First-principles data

HSE03 predicts that ordered Ge0.9Sn0.05Si0.05 (space group #8) (remark: doubtful: it includes the strain energy of another functional's geometry) has an energy of mixing from Ge9Si and Ge9Sn in the R3m structure of -1.067 meV/atom.